## TiPdNi$_{2}$Ge$_{2}$ (titanium palladium nickel germanide) (space group P4mm, #99)
optB88-vdW results
N(E) within ~0.4 eV of E$_{F}$: 0.931 states/eV per atom
spin polarisation of the electronic states near the Fermi level: -0.56 %
largest atomic spin magnetic moment: 0.030 μ_B

## Ta$_{6}$VRu intermetallic (space group I4/mmm, #139), W-for-vanadium substitution, 1 in 4
vdW-DF3-opt1 results
N(E) within ~0.4 eV of E$_{F}$: 0.902 states/eV per atom

## InBiSb$_{2}$Se$_{6}$ (space group Cm, #8)
rVV10 results
formation enthalpy: -0.33 eV atom⁻¹

## SrPd2Au4 (space group I4/mmm), (100) surface, 3.5 Å film
HSE06 results
N(E) within ~0.2 eV of E$_{F}$: 0.209 states/eV per atom

## ordered In$_{0.2}$Al$_{0.8}$As$_{0.6}$Sb$_{0.4}$ (010) surface (space group Imm2, #44), 4.2 Å film
r²SCAN results
ionization potential (IP): 5.27 eV

## La$_{6}$ZnIn$_{5}$ intermetallic (space group Cmmm, #65), (100) surface plane, 8.2 Å film
r²SCAN results
N(E) within ~0.2 eV of E$_{F}$: 1.140 states/eV per atom

## LuFe$_{4}$Ge$_{2}$ (lutetium iron germanide), film with its surfaces parallel to the (100) planes, about 10 Å thick
GGA-PBEsol results
N(E) within ~0.2 eV of E$_{F}$: 0.746 states/eV per atom
spin polarisation of the electronic states near the Fermi level: -9.36 %
largest atomic spin magnetic moment: 2.138 μ_B

## BeZn$_{2}$Te$_{3}$ (beryllium zinc telluride), film with its surfaces parallel to the (100) planes, about 8 Å thick ({110} on the underlying cubic axes), with O for the outermost Te
HSE06 results
theoretical VBM–CBM gap: 2.01 eV

## ScPtPdNi intermetallic (space group Pmmm, #47), neutral Ni antisite on the Sc site, 32-atom cell, from the pure elements
MACE-MPA-0 (machine-learned potential) results
E$_{form}$: 3.33 eV

## CaPtAl3 (space group Fmm2)
HSE06 results
theoretical VBM–CBM gap: 0.00 eV

## CaF2-type Al$_{2}$Pt, Cr-for-Al substitution, 1 in 16
r²SCAN+rVV10 results
N(E) within ~0.4 eV of E$_{F}$: 0.376 states/eV per atom
spin polarisation of the electronic states near the Fermi level: 0.67 %
total spin magnetic moment of the cell: 3.601 μ_B
largest atomic spin magnetic moment: 3.443 μ_B

## ordered MoS$_{0.5}$Se$_{1.25}$Te$_{0.25}$ (space group P3m1, #156), neutral S antisite on the Se site (site 2 of 5), 36-atom cell
B3LYP results
theoretical maximum gap around the Fermi energy: 0.849 eV
theoretical energy of the lowest unoccupied state relative to the highest occupied state: 0.849 eV

## Cu$_{3}$AsS$_{4}$ (space group P$\bar{4}$3m, #215), B-for-As substitution, 1 in 4
AM05 results
N(E) within ~0.4 eV of E$_{F}$: 0.469 states/eV per atom

## Y$_{2}$OS$_{2}$ (space group P2$_{1}$/c, #14), I-for-S substitution (5-fold site), 1 in 16
HSE06 results
theoretical maximum gap around the Fermi energy: 2.934 eV
theoretical energy of the lowest unoccupied state relative to the highest occupied state: 0.542 eV
total spin magnetic moment of the cell: 1 μ_B
largest atomic spin magnetic moment: 0.090 μ_B

## V2Pt (space group Fmmm)
HSE06 results
theoretical VBM–CBM gap: 0.00 eV

## MgY$_{4}$In$_{3}$ intermetallic (space group I4/mmm, #139), (100) surface plane, 5.2 Å film
GGA-PBEsol results
electron work function: 3.53 eV

## TiSnPt$_{2}$S$_{8}$ (titanium tin platinum sulfide) (space group P3m1, #156), neutral Pt vacancy (site 1 of 2), 36-atom cell
HSE06 results
remark: doubtful
total spin magnetic moment of the cell: 1.997 μ_B

## W4MoC5 (space group P-6m2), Nb substituting for W (site 1 of 2), 1 in 16
r²SCAN+SOC results
remark: doubtful: it includes the strain energy of another functional's geometry
energy of substitution: -0.09 eV

## GaAl7P8 (space group P3m1), neutral Li interstitial, 48-atom cell, from the pure elements
WC results
remark: doubtful: it includes the strain energy of another functional's geometry
E$_{form}$: 0.45 eV

## ordered Sr$_{2}$Ta$_{1.5}$Nb$_{0.5}$O$_{7}$ (space group Amm2, #38)
r²SCAN results
remark: doubtful: the cell and its end members may not have kept one structure
energy relative to the composition-weighted average of Sr$_{2}$Ta$_{2}$O$_{7}$ and Sr$_{2}$Nb$_{2}$O$_{7}$ in their Cmcm forms: -1.109 meV atom⁻¹

## Sr$_{2}$GeS$_{4}$ (space group P2$_{1}$/m, #11), Lu-for-Sr substitution (site 2 of 2), 1 in 8
GGA-PBEsol results
energy of substitution: 1.59 eV

## Co7Cu3 (space group P3m1)
WC results
N(E) within ~0.4 eV of E$_{F}$: 0.842 states/eV per atom
spin polarisation of the electronic states near the Fermi level: -44.79 %
largest atomic spin magnetic moment: 1.628 μ_B

## CaRhGa$_{3}$ intermetallic (space group I4mm, #107)
r²SCAN results
cell volume per atom: 19.0 Å³ per atom

## Al$_{4}$CdP$_{4}$Se (space group R3m, #160), neutral P vacancy (site 2 of 4), 40-atom cell, from the pure elements
r²SCAN+D3(BJ)-ATM results
remark: doubtful: it includes the strain energy of another functional's geometry
E$_{form}$: 4.66 eV

## MgHg$_{2}$S$_{3}$ (magnesium mercury sulfide) (space group Cmc2$_{1}$, #36)
SevenNet-0 (machine-learned potential) results
bulk elastic modulus: 49 GPa

## ZrAg$_{2}$ intermetallic (space group I4/mmm, #139)
GGA-PBEsol results
formation enthalpy: -0.10 eV atom⁻¹

## WSTe (space group P6$_{3}$mc, #186), two-dimensional (2D) nanosheet, 1 layer
rev-vdW-DF2 results
remark: doubtful
ionization potential (IP): 4.57 eV

## Pt$_{2}$ZnSi$_{2}$ (platinum zinc silicide) (space group C2/m, #12), (110) surface plane, 8.2 Å film
N12 results
electron work function: 4.58 eV

## InSb$_{3}$S$_{2}$Te$_{4}$ (space group P1, #1)
r²SCAN+D3(BJ) results
cell volume per atom: 30.0 Å³ per atom

## NbZrCN (space group P4mm, #99)
r²SCAN+D3(BJ)-ATM results
N(E) within ~0.4 eV of E$_{F}$: 0.336 states/eV per atom

## bcc Nb
GGA-PBEsol results
N(E) within ~0.4 eV of E$_{F}$: 1.420 states/eV per atom

## ZnCrAlS$_{4}$ (zinc chromium aluminum sulfide) (space group Imma, #74), Ga-for-Al substitution, 1 in 4
HSE06 results
theoretical maximum gap around the Fermi energy: 2.211 eV
theoretical energy of the lowest unoccupied state relative to the highest occupied state: 2.211 eV
total spin magnetic moment of the cell: 12 μ_B
largest atomic spin magnetic moment: 2.950 μ_B